Simulation summary

pair of neutral C and Pd atoms in vacuum, lowest-energy electronic solution found, vs. two non-interacting atoms
functional: scalar-relativistic CCSD(T)
remark: not checked against measurements
interatomic potential at 0.15 Å: 9087.7 eV
interatomic potential at 0.2 Å: 5363.1 eV
interatomic potential at 0.25 Å: 3379.5 eV
interatomic potential at 0.3 Å: 2210.7 eV
interatomic potential at 0.35 Å: 1501.3 eV
interatomic potential at 0.4 Å: 1057.9 eV

pair of neutral Mo and Pt atoms in vacuum, lowest-energy electronic solution found, vs. two non-interacting atoms
functional: scalar-relativistic Hartree-Fock
remark: not checked against measurements; lacks spin-orbit coupling, which matters here
interatomic potential at 1.8 Å: 6.810 eV
interatomic potential at 2 Å: 2.956 eV
interatomic potential at 2.2 Å: 1.073 eV

an isolated pair of neutral Ni and Rb atoms, lowest electronic state found, relative to the separate atoms
functional: scalar-relativistic Hartree-Fock
remark: not checked against measurements
interatomic potential at 0.25 Å: 10548.0 eV
interatomic potential at 0.3 Å: 6940.8 eV
interatomic potential at 0.35 Å: 4591.5 eV
interatomic potential at 0.4 Å: 3176.6 eV
interatomic potential at 0.45 Å: 2288.8 eV
interatomic potential at 0.5 Å: 1671.7 eV

pair of neutral K and Au atoms in vacuum, lowest-energy electronic solution found, vs. two non-interacting atoms
functional: scalar-relativistic Hartree-Fock
remark: not checked against measurements
interatomic potential at 0.3 Å: 8629.9 eV
interatomic potential at 0.35 Å: 5807.9 eV
interatomic potential at 0.4 Å: 4017.3 eV
interatomic potential at 0.45 Å: 2843.4 eV
interatomic potential at 0.5 Å: 2063.5 eV
interatomic potential at 0.6 Å: 1163.1 eV

pair of neutral Sr and Pb atoms in vacuum, lowest-energy electronic solution found, vs. two non-interacting atoms
functional: scalar-relativistic PBE0
remark: not checked against measurements; lacks spin-orbit coupling, which matters here
interatomic potential at 1.1 Å: 186.9 eV
interatomic potential at 1.2 Å: 125.9 eV
interatomic potential at 1.3 Å: 86.29 eV
interatomic potential at 1.4 Å: 59.79 eV
interatomic potential at 1.5 Å: 41.70 eV
interatomic potential at 1.6 Å: 29.19 eV

pair of neutral C and Ne atoms in vacuum, lowest-energy electronic solution found, vs. two non-interacting atoms
functional: scalar-relativistic PBE0
remark: not checked against measurements
interatomic potential at 2.2 Å: 0.083 eV
interatomic potential at 2.4 Å: 0.026 eV

pair of neutral Ag and Sn atoms in vacuum, lowest-energy electronic solution found, vs. two non-interacting atoms
functional: scalar-relativistic PBE0
remark: not checked against measurements
interatomic potential at 2.4 Å: -1.428 eV

pair of neutral K and Ca atoms in vacuum, lowest-energy electronic solution found, vs. two non-interacting atoms
functional: scalar-relativistic ωB97M-V
remark: not checked against measurements
interatomic potential at 1.1 Å: 69.07 eV
interatomic potential at 1.2 Å: 49.31 eV
interatomic potential at 1.3 Å: 35.73 eV
interatomic potential at 1.4 Å: 26.12 eV
interatomic potential at 1.5 Å: 19.20 eV
interatomic potential at 1.6 Å: 14.24 eV

pair of neutral Ne and Mg atoms in vacuum, lowest-energy electronic solution found, vs. two non-interacting atoms
functional: scalar-relativistic ωB97M-V
remark: not checked against measurements
interatomic potential at 0.8 Å: 90.41 eV
interatomic potential at 0.9 Å: 54.69 eV
interatomic potential at 1 Å: 32.94 eV
interatomic potential at 1.1 Å: 20.03 eV
interatomic potential at 1.2 Å: 12.37 eV
interatomic potential at 1.3 Å: 7.810 eV

pair of neutral Co and Se atoms in vacuum, lowest-energy electronic solution found, vs. two non-interacting atoms
functional: scalar-relativistic ωB97M-V
remark: not checked against measurements
interatomic potential at 0.25 Å: 9478.7 eV
interatomic potential at 0.3 Å: 6224.6 eV
interatomic potential at 0.35 Å: 4190.3 eV
interatomic potential at 0.4 Å: 2838.1 eV
interatomic potential at 0.45 Å: 1993.7 eV
interatomic potential at 0.5 Å: 1450.0 eV

an isolated pair of neutral He and Cu atoms, lowest electronic state found, relative to the separate atoms
functional: scalar-relativistic ωB97M-V
remark: not checked against measurements
interatomic potential at 1.2 Å: 3.248 eV
interatomic potential at 1.3 Å: 2.068 eV
interatomic potential at 1.4 Å: 1.378 eV
interatomic potential at 1.5 Å: 0.966 eV
interatomic potential at 1.6 Å: 0.712 eV
interatomic potential at 1.8 Å: 0.430 eV

pair of neutral Mg and Se atoms in vacuum, lowest-energy electronic solution found, vs. two non-interacting atoms
functional: scalar-relativistic CCSD(T)
remark: not checked against measurements
interatomic potential at 1.1 Å: 45.61 eV
interatomic potential at 1.2 Å: 31.18 eV
interatomic potential at 1.3 Å: 21.24 eV
interatomic potential at 1.4 Å: 14.11 eV
interatomic potential at 1.5 Å: 8.916 eV
interatomic potential at 1.6 Å: 5.173 eV

pair of neutral Ru and Re atoms in vacuum, lowest-energy electronic solution found, vs. two non-interacting atoms
functional: scalar-relativistic MP2
remark: not checked against measurements; lacks spin-orbit coupling, which matters here; less sure, as one determinant describes the pair poorly
interatomic potential at 1.8 Å: -1.941 eV

pair of neutral Rb and Mo atoms in vacuum, lowest-energy electronic solution found, vs. two non-interacting atoms
functional: scalar-relativistic r2SCAN
remark: not checked against measurements
interatomic potential at 2.4 Å: 1.069 eV
interatomic potential at 2.6 Å: 0.418 eV
interatomic potential at 2.8 Å: 0.007 eV
interatomic potential at 3 Å: -0.248 eV

pair of neutral Rh and Sb atoms in vacuum, lowest-energy electronic solution found, vs. two non-interacting atoms
functional: scalar-relativistic LDA
remark: not checked against measurements
interatomic potential at 0.35 Å: 8760.2 eV
interatomic potential at 0.4 Å: 6033.9 eV
interatomic potential at 0.45 Å: 4352.9 eV
interatomic potential at 0.5 Å: 3238.6 eV
interatomic potential at 0.6 Å: 1843.9 eV
interatomic potential at 0.7 Å: 1054.2 eV

an isolated pair of neutral He and Cr atoms, lowest electronic state found, relative to the separate atoms
functional: scalar-relativistic ωB97M-V
remark: not checked against measurements
interatomic potential at 0.25 Å: 741.6 eV
interatomic potential at 0.3 Å: 492.6 eV
interatomic potential at 0.35 Å: 336.6 eV
interatomic potential at 0.4 Å: 236.5 eV
interatomic potential at 0.45 Å: 170.7 eV
interatomic potential at 0.5 Å: 126.6 eV

pair of neutral Y and Pt atoms in vacuum, lowest-energy electronic solution found, vs. two non-interacting atoms
functional: scalar-relativistic Hartree-Fock
remark: not checked against measurements
interatomic potential at 0.8 Å: 655.6 eV
interatomic potential at 0.9 Å: 395.5 eV
interatomic potential at 1 Å: 241.2 eV

an isolated pair of neutral P and Hg atoms, lowest electronic state found, relative to the separate atoms
functional: scalar-relativistic r2SCAN
remark: not checked against measurements
interatomic potential at 2 Å: 1.300 eV
interatomic potential at 2.2 Å: 0.368 eV
interatomic potential at 2.4 Å: -0.069 eV
interatomic potential at 2.6 Å: -0.184 eV

pair of neutral S and W atoms in vacuum, lowest-energy electronic solution found, vs. two non-interacting atoms
functional: scalar-relativistic ωB97M-V
remark: not checked against measurements; lacks spin-orbit coupling, which matters here
interatomic potential at 0.9 Å: 199.7 eV
interatomic potential at 1 Å: 124.3 eV
interatomic potential at 1.1 Å: 79.02 eV
interatomic potential at 1.2 Å: 50.12 eV
interatomic potential at 1.3 Å: 30.01 eV
interatomic potential at 1.4 Å: 16.84 eV

pair of neutral Li and Au atoms in vacuum, lowest-energy electronic solution found, vs. two non-interacting atoms
functional: scalar-relativistic ωB97M-V
remark: not checked against measurements
interatomic potential at 0.4 Å: 745.8 eV
interatomic potential at 0.45 Å: 534.8 eV
interatomic potential at 0.5 Å: 391.5 eV
interatomic potential at 0.6 Å: 221.7 eV
interatomic potential at 0.7 Å: 132.5 eV
interatomic potential at 0.8 Å: 81.64 eV

pair of neutral Sr and Ru atoms in vacuum, lowest-energy electronic solution found, vs. two non-interacting atoms
functional: scalar-relativistic r2SCAN
remark: not checked against measurements
interatomic potential at 1.4 Å: 25.45 eV
interatomic potential at 1.5 Å: 14.59 eV
interatomic potential at 1.6 Å: 7.825 eV
interatomic potential at 1.8 Å: 1.455 eV
interatomic potential at 2 Å: -0.778 eV
interatomic potential at 2.2 Å: -1.347 eV

pair of neutral Na and Lu atoms in vacuum, lowest-energy electronic solution found, vs. two non-interacting atoms
functional: scalar-relativistic CCSD(T)
remark: not checked against measurements
interatomic potential at 0.25 Å: 7468.1 eV
interatomic potential at 0.3 Å: 4793.8 eV
interatomic potential at 0.35 Å: 3167.9 eV
interatomic potential at 0.4 Å: 2179.9 eV
interatomic potential at 0.45 Å: 1551.8 eV
interatomic potential at 0.5 Å: 1129.0 eV

an isolated pair of neutral Co and Os atoms, lowest electronic state found, relative to the separate atoms
functional: scalar-relativistic MP2
remark: not checked against measurements; lacks spin-orbit coupling, which matters here; far from CCSD(T), as second order isn't enough
interatomic potential at 1.3 Å: 23.72 eV
interatomic potential at 1.4 Å: 11.39 eV
interatomic potential at 1.5 Å: 4.285 eV

pair of neutral Se and Ta atoms in vacuum, lowest-energy electronic solution found, vs. two non-interacting atoms
functional: scalar-relativistic Hartree-Fock
remark: not checked against measurements
interatomic potential at 0.35 Å: 8521.4 eV
interatomic potential at 0.4 Å: 5792.2 eV
interatomic potential at 0.45 Å: 4076.9 eV
interatomic potential at 0.5 Å: 2935.1 eV
interatomic potential at 0.6 Å: 1542.2 eV
interatomic potential at 0.7 Å: 851.7 eV